DFT results

| Crystal | System | Functional | Remark | Result |
|---|---|---|---|---|
| a free-standing (001) film of 6 cation layers cut from monoclinic (P21/c) ZrO2 | with 2 HCl taken up on each face per 27 Å² cell | r2SCAN+rVV10 | not checked against measurements | mean cation–anion bond length in cation layer 1 (numbered from the surface, average of the two faces) 2.198 Å; mean cation–anion bond length in cation layer 2 (numbered from the surface, average of the two faces) 2.139 Å; mean cation–anion bond length in cation layer 3 (numbered from the surface, average of the two faces) 2.141 Å |
| freestanding HfO2 thin film with (111) orientation and 5 cation layers derived from the R3 bulk structure | indexed on a 5.1 × 5.1 × 5.1 Å cell, with 1 × (OH⁻ added on the positive face and H⁺ added on the negative face) per 44 Å² cell, faces named by its polarization as cut | r2SCAN+rVV10 | not checked against measurements; the film left that phase as it relaxed, and what it became depends on the search | layer-averaged bond length for cation layer 1 (layer 1 at the positive polar face) 2.126 Å; layer-averaged bond length for cation layer 2 (layer 1 at the positive polar face) 2.123 Å; layer-averaged bond length for cation layer 3 (layer 1 at the positive polar face) 2.124 Å; layer-averaged bond length for cation layer 4 (layer 1 at the positive polar face) 2.123 Å; layer-averaged bond length for cation layer 5 (layer 1 at the positive polar face) 2.104 Å |
| substrate-free Hf0.5Zr0.5O2 film with a thickness of 6 cation layers, cut parallel to the (001) plane of the polar Pca21 crystal | polar axis c, Hf and Zr in alternate planes, at +3% biaxial strain, with 1 × (OH⁻ added on the positive face and H⁺ added on the negative face) per 28 Å² cell | r2SCAN+rVV10 | not checked against measurements | layer-averaged bond length for cation layer 1 (layer 1 at the positive polar face) 2.096 Å; layer-averaged bond length for cation layer 2 (layer 1 at the positive polar face) 2.170 Å; layer-averaged bond length for cation layer 3 (layer 1 at the positive polar face) 2.163 Å; layer-averaged bond length for cation layer 4 (layer 1 at the positive polar face) 2.160 Å; layer-averaged bond length for cation layer 5 (layer 1 at the positive polar face) 2.135 Å; layer-averaged bond length for cation layer 6 (layer 1 at the positive polar face) 2.113 Å |